formula  symmetry  theory  remark  result  measured
BaTi<sub>0.25</sub>Hf<sub>0.75</sub>O<sub>3</sub>/LaY<sub>0.5</sub>Al<sub>0.5</sub>O<sub>3</sub> grown on PrScO<sub>3</sub>(001)  -  a dielectric-dependent hybrid + SOC  this method failed a lab check: barrier for electrons  electron barrier from the first layer into the second 2.40 eV  -
YbPd (110) [Pm-3m] deposited on FeAl<sub>6</sub> (111) [Cmcm]  -  r²SCAN+rVV10  -  work of separation 2.51 J/m²; shortest distance across 2.41 Å; contact potential -1.08 eV  -
MoS<sub>2</sub> (0001) [R3m] contacted by PrCd (111) [Pm-3m]  -  r²SCAN+rVV10 with HSE06 band edges  this method failed a lab check: a barrier's change between two metals on one substrate; 4f levels left out  electron barrier 0.426 eV; hole barrier 0.985 eV  -
Cu<sub>4</sub>Al (100) surface  P2<sub>1</sub>3  r²SCAN  -  surface energy 1.81 J/m2  -
Pa<sub>3</sub>Al  Pm-3m  r²SCAN  the crystal is unstable  energy given off on taking up solid Al 0.52 eV per Al atom  -
BaMgF<sub>4</sub> (010) [Cmc2<sub>1</sub>] covered by CsPbCl<sub>3</sub> (110) [Pm-3m]  -  r²SCAN+rVV10 with HSE06 band edges  -  valence offset (film less substrate) 5.24 eV; conduction offset (film less substrate) -2.68 eV  -
P3121 Te(10-10) on P-3m1 TiS2(0001)  -  r²SCAN+rVV10 with HSE06 band edges  -  valence offset (film less substrate) 0.493 eV; conduction offset (film less substrate) 0.290 eV  -
Pd (001)/ZnGa<sub>2</sub>O<sub>4</sub> (001) stack  -  r²SCAN+rVV10  this method failed a lab check: a work of adhesion's change between two substrates  work of separation 1.46 J/m²; work of adhesion (at most twice the metal's surface energy) 1.46 J/m²; contact angle 108 degrees  -
ZnCN<sub>2</sub> (110) [I-42d] covered by ZnO (10-10) [P6<sub>3</sub>mc]  -  r²SCAN+rVV10 with HSE06 band edges  -  valence offset (film less substrate) -0.268 eV; conduction offset (film less substrate) -2.67 eV  -
CdTe (110) [F-43m] covered by Al<sub>2</sub>O<sub>3</sub> (01-12) [R-3c]  -  r²SCAN+rVV10 with HSE06 band edges  -  valence offset (film less substrate) -3.03 eV; conduction offset (film less substrate) 3.87 eV  -
BL TaNiTe<sub>3</sub>  -  r²SCAN+rVV10  this method failed a lab check: work of separation  work of separation 0.348 J/m²  -
Cmcm Pd3Te2(010) on P4mm PbTiO3(100)  -  r²SCAN+rVV10 with HSE06 band edges  this method failed a lab check: a barrier's change between two metals on one substrate  electron barrier 1.41 eV; hole barrier 1.45 eV  -
MoO<sub>3</sub> (100) [Pnma] contacted by Mo<sub>2</sub>N (001) [I4<sub>1</sub>/amd]  -  r²SCAN+rVV10 with HSE06 band edges  this method failed a lab check: a barrier's change between two metals on one substrate  electron barrier 0.228 eV; hole barrier 2.98 eV  -
P21/c Pd7Se2(10-1) on Pnma BeAl2O4(101)  -  r²SCAN+rVV10 with HSE06 band edges  this method failed a lab check: a barrier's change between two metals on one substrate  electron barrier 4.82 eV; hole barrier 3.59 eV  -
Bi<sub>0.5</sub>Y<sub>0.5</sub>ScO<sub>3</sub>/KSb<sub>0.5</sub>Nb<sub>0.5</sub>O<sub>3</sub> grown on K<sub>0.5</sub>Ag<sub>0.5</sub>NbO<sub>3</sub>(001)  -  a dielectric-dependent hybrid + SOC  this method failed a lab check: barrier for electrons  electron barrier from the first layer into the second -0.773 eV  -
CuAl (001) [C2/m] deposited on RuAl (110) [Pm-3m]  -  r²SCAN+rVV10  -  work of separation 3.69 J/m²; shortest distance across 2.50 Å; contact potential -0.771 eV  -
Si<sub>0.8</sub>Sc<sub>0.2</sub>O<sub>1.9</sub> gate dielectric on 4H-SiC  -  r²SCAN with hybrid band edges  a learned potential made the glass  hole barrier 3.03 eV  -
HfO<sub>2</sub> (11-1) [P2<sub>1</sub>/c] deposited on Sr<sub>3</sub>SiO<sub>5</sub> (101) [P4/ncc]  -  r²SCAN+rVV10  -  work of separation 2.14 J/m²; shortest distance across 1.99 Å; interface dipole 1.89 eV  -
ZnRh<sub>2</sub>O<sub>4</sub> (110) [Fd-3m] covered by ScPdSb (110) [F-43m]  -  r²SCAN+rVV10 with HSE06 band edges  -  valence offset (film less substrate) 1.91 eV; conduction offset (film less substrate) -0.626 eV  -
Bi<sub>2</sub>Se<sub>3</sub> (0001) [R-3m] covered by ScNbO<sub>4</sub> (010) [P2/c]  -  r²SCAN+rVV10 with HSE06 band edges  -  valence offset (film less substrate) -2.44 eV; conduction offset (film less substrate) 2.47 eV  -
SnO (001) [P4/nmm] contacted by Pb (100) [Fm-3m]  -  r²SCAN+rVV10 with HSE06 band edges  this method failed a lab check: a barrier's change between two metals on one substrate  electron barrier -0.224 eV; hole barrier 0.466 eV  -
Pm-3n Nb3Au(111) on I41/amd YVO4(100)  -  r²SCAN+rVV10 with HSE06 band edges  this method failed a lab check: a barrier's change between two metals on one substrate  electron barrier 0.374 eV; hole barrier 4.08 eV  -
Pm-3m TmMg(100) on C2/m NbAs2(20-1)  -  r²SCAN+rVV10  -  work of separation 3.33 J/m²; shortest distance across 2.63 Å; contact potential -1.93 eV  -
YPt<sub>3</sub> (110) [Pm-3m] deposited on Ga<sub>2</sub>AsP (100) [P-4m2] [zincblende (110)]  -  r²SCAN+rVV10  -  shortest distance across 2.22 Å; interface dipole 0.512 eV  -
Ge<sub>0.25</sub>Si<sub>0.75</sub>/Si grown on Si<sub>0.90625</sub>Ge<sub>0.09375</sub>(110)  -  HSE06 + SOC  -  electron barrier from the first layer into the second -0.0950 eV; hole barrier from the first layer into the second 0.233 eV; computed first layer's gap 0.960 eV; computed second layer's gap 1.10 eV  the interface of Si with Si0.75Ge0.25: conduction band offset 0 eV (in size, film, strained, on unstrained Si (y = 0), error 60 meV, in situ x-ray photoemission); the interface of Si0.75Ge0.25 with Si: valence band offset 0.13 eV (Si0.75Ge0.25's edge is the higher)
RbCl (110) [Fm-3m] deposited on Dy<sub>2</sub>O<sub>2</sub>Te (101) [I4/mmm]  -  r²SCAN+rVV10  -  work of separation 0.556 J/m²; shortest distance across 2.74 Å; interface dipole -0.324 eV  -
BaSnO<sub>3</sub> (110) [Pm-3m] covered by RbLuS<sub>2</sub> (10-14) [R-3m]  -  r²SCAN+rVV10 with HSE06 band edges  -  valence offset (film less substrate) 2.32 eV; conduction offset (film less substrate) 2.97 eV  -
AlTaO<sub>4</sub>  C2/m  r²SCAN  -  bulk modulus 202 GPa  -
SiC (110) [F-43m] deposited on CuGaSe<sub>2</sub> (110) [I-42d]  -  r²SCAN+rVV10  -  work of separation 1.44 J/m²; shortest distance across 1.95 Å; interface dipole 0.301 eV  -
Hf<sub>2</sub>ZnN (0001) surface  P6<sub>3</sub>/mmc  r²SCAN  -  surface energy 1.88 J/m2  -
Ba<sub>4</sub>Sb<sub>2</sub>O (001) [I4/mmm] deposited on Cs<sub>2</sub>ZrCl<sub>6</sub> (100) [Fm-3m]  -  r²SCAN+rVV10  -  work of separation 0.234 J/m²; shortest distance across 3.18 Å; interface dipole 0.526 eV  -
HfS<sub>2</sub> (0001) [P-3m1] deposited on GeSe (100) [Pnma]  -  r²SCAN+rVV10  -  work of separation 0.314 J/m²; shortest distance across 3.29 Å; interface dipole 0.458 eV  -